Calculated properties

formula, space group, case, method, remark, result, observed
cooperite (platinum(II) sulfide), -, "(101) surface, 9.0 Å film", GGA-PBEsol, -, computed band gap 0.30 eV, bulk PtS (P42/mmc): optical gap 0.8 eV (298 K)
SnGe4SiN8, C2/m, "Ga(Ge) (4-fold site), 1 in 8", HSE06, -, computed widest gap near the Fermi level 2.490 eV; computed gap between filled and empty levels 0.000 eV, -
OsRuFe6C8, R3, -, GGA-PBE, doubtful: it includes the strain energy of another functional's geometry, formation energy 0.58 eV/atom, -
La3Al2GaO9, P-3m1, "neutral V(Al), 45-atom cell", GGA-PBE, doubtful, net spin moment of the cell 3 μB, -
WTiO4 (100), I-4m2, 5.8 Å film, WC, -, work function 3.99 eV, -
TaNbC2, P4/mmm, "(110) surface, 8.9 Å film", PBE+SOC, -, computed band gap 0.00 eV, -
molybdenum trioxide, P6/mmm, -, r²SCAN, -, highest zone-centre vibration of the computed cell 926.9 cm⁻¹, -
zinc silicon nitride, R3m, -, optB88-vdW, -, computed smallest direct gap 0.768 eV, -
Pb3CdSn2TeSe5, Cmmm, -, GGA-PBEsol, doubtful: the cell and its end members may not have kept one structure, energy of mixing from Pb3CdSn2Te6 and Pb3CdSn2Se6 in the Cmmm structure 11.42 meV/atom, -
rock salt tin selenide, Fm-3m, -, r²SCAN, doubtful: it includes the strain energy of another functional's geometry, formation energy -0.42 eV/atom, SnSe (Pnma): formation enthalpy -88.7 kJ/mol (298.15 K)
NiAl3, C2/m, "(010) surface, 5.6 Å film", GGA-PBE, doubtful: it includes the strain energy of another functional's geometry, surface energy 1.18 J/m2, -
ordered AlP0.5As0.5 (11-20), R3m, 9.9 Å film, LDA, -, electron affinity 4.87 eV, -